With r2SCAN meta-GGA, we obtain for Sc6Au5Ga (space group Cmmm) a mean Bader basin volume (Sc) of 11.2 Å³, a mean Bader basin volume (Au) of 28.3 Å³ and a mean Bader basin volume (Ga) of 23.2 Å³.
With r2SCAN meta-GGA, we obtain for ZrRh2Pt (space group P4/mmm) a mean Bader basin volume (Zr) of 11.6 Å³, a mean Bader basin volume (Rh) of 15.9 Å³ and a mean Bader basin volume (Pt) of 18.4 Å³.
Calculations on Mg2Nb2MoO8 (space group C2/c) with r2SCAN+U yield a mean Bader basin volume (Mg) of 4.8 Å³, a mean Bader basin volume (Nb) of 9.7 Å³, a mean Bader basin volume (Mo) of 12.3 Å³ and a mean Bader basin volume (O) of 13.4 Å³.
Calculations on Rb2CaMnF6 (space group Fm-3m) with r2SCAN+U yield a mean Bader basin volume (Rb) of 24.7 Å³, a mean Bader basin volume (Ca) of 11.2 Å³, a mean Bader basin volume (Mn) of 9.7 Å³ and a mean Bader basin volume (F) of 15.6 Å³.
Calculations on TiCo3Ga2 (space group P4/mmm) with r2SCAN meta-GGA yield a mean Bader basin volume (Ti) of 9.1 Å³, a mean Bader basin volume (Co) of 13.3 Å³ and a mean Bader basin volume (Ga) of 12.2 Å³.
With r2SCAN meta-GGA, we obtain for La5Zn2In5 (space group C2/m) a mean Bader basin volume (La) of 26.3 Å³, a mean Bader basin volume (Zn) of 22.1 Å³ and a mean Bader basin volume (In) of 32.9 Å³.
Calculations on C5HBrClN3S (space group P21/c) with r2SCAN+rVV10 yield a mean Bader basin volume (C) of 8.2 Å³, a mean Bader basin volume (H) of 5.5 Å³, a mean Bader basin volume (N) of 15.3 Å³, a mean Bader basin volume (S) of 20.5 Å³, a mean Bader basin volume (Br) of 35.9 Å³ and a mean Bader basin volume (Cl) of 29.9 Å³.
Calculations on Au2Sn2Sb (space group Cc) with r2SCAN+rVV10 yield a mean Bader basin volume (Au) of 24.7 Å³, a mean Bader basin volume (Sn) of 23.8 Å³ and a mean Bader basin volume (Sb) of 26.4 Å³.